Task: estimate the HSE result for Mn<sub>Nb</sub> in Zr<sub>2</sub>NbSi<sub>2</sub> [P4/mbm] (1 in every 6 substituted).
Answer: D(E) averaged from about 0.4 eV below to about 0.4 eV above E<sub>F</sub> 0.365 states/eV per atom, near-E<sub>F</sub> spin polarization -5.95 %, total spin moment per cell 4.049 μB and maximum local spin moment 4.283 μB

Task: estimate the GGA-PBEsol result for Y<sub>4</sub>SbP<sub>2</sub>Bi [P4/mmm].
Answer: enthalpy of formation -1.3 eV per atom

Q: What does MVS give for the (100) surface of HgS [Pmn21] (15.3 Å film)?
A: The absorptance of the freestanding film at 589 nm is 1.387 % and the absorptance of the freestanding film at 193 nm is 25.24 %.

Q: What does GGA-PBEsol give for Pb<sub>Nb</sub> in Cr3Si-type triniobium aluminide (1 in every 24 substituted)?
A: The D(E) averaged from about 0.4 eV below to about 0.4 eV above E<sub>F</sub> is 1.018 states/eV per atom.

Task: estimate the HSE result for neutral V<sub>Ca</sub> in CaYRhPd [F-43m] (32 atoms per supercell, pure elements as reference) (remark: doubtful: it includes the strain energy of another functional's geometry).
Answer: formation energy 2.6 eV

Q: What does GGA-PBEsol give for Mg substituting for Pt in VPt3 [Pm-3m] (16.7% Mg)?
A: The D(E) averaged from about 0.4 eV below to about 0.4 eV above E<sub>F</sub> is 0.933 states/eV per atom, the near-E<sub>F</sub> spin polarization is 71.42 %, the total spin moment per cell is 4.03 μB and the maximum local spin moment is 1.831 μB.

Q: What does SevenNet-0 (machine-learned potential) give for SrNiCu<sub>2</sub>Ga<sub>4</sub> [R-3m]?
A: The C11 is 116.6 GPa, the C12 is 80.51 GPa, the C13 is 53.81 GPa, the C33 is 106.9 GPa and the C44 is -11.91 GPa.

Task: estimate the r²SCAN result for Se substituting for Cl in Rb2MnHgCl6 [I4/mmm] (1 in 18) (remark: not the ground state).
Answer: calculated largest gap near E<sub>F</sub> 0.900 eV and calculated gap between the highest occupied and lowest unoccupied levels 0.000 eV

Task: estimate the r²SCAN result for Ag<sub>2</sub>CdGeTe<sub>3</sub>S [P1].
Answer: enthalpy of formation -0.3 eV per atom

Task: estimate the optB88-vdW result for 1T-HfTe2 [P-3m1].
Answer: D(E) averaged from about 0.4 eV below to about 0.4 eV above E<sub>F</sub> 0.252 states/eV per atom

Q: What does LDA give for Hf<sub>Zr</sub> in ScZr<sub>2</sub>Al [P4/mmm] (Hf doping level: 25%)?
A: The D(E) averaged from about 0.4 eV below to about 0.4 eV above E<sub>F</sub> is 0.970 states/eV per atom.

Q: What does r²SCAN give for YGe<sub>2</sub> [Fddd]?
A: The lattice constant a is 5.605 angstrom, the b is 5.610 angstrom, the unit-cell parameter c is 16.55 angstrom, the mass density is 5.977 g/cc, the nearest-neighbor distance averaged over all atoms is 2.706 angstrom and the average distance d<sub>avg</sub> from Y to the 12 nearest atoms is 3.214 angstrom.

Task: estimate the GGA-PBEsol result for a neutral Sn vacancy (next to 3 In, 4 Ni and 2 Rh) in RhNi5In3Sn3 [Pmm2] (24-atom cell).
Answer: D(E) averaged from about 0.4 eV below to about 0.4 eV above E<sub>F</sub> 0.527 states/eV per atom

Q: What does r²SCAN give for neutral V<sub>Rh</sub> in Zr<sub>3</sub>MoRh<sub>2</sub> [P4/mmm] (24 atoms per supercell, pure elements as reference)?
A: The formation energy is 2.7 eV.

Q: What does GGA-PBEsol give for the point defect Al_{Zn} (next to 3 S and 1 Te) in Zn4SSeTe2 [No. 160] (substitution level 1/16) (remark: doubtful)?
A: The substitution energy E<sub>sub</sub> is 0.7 eV.

Task: estimate the rVV10 result for a sheet of Sb6S3Se2Te4 [Cm] (1 layer).
Answer: enthalpy of formation -0.1 eV per atom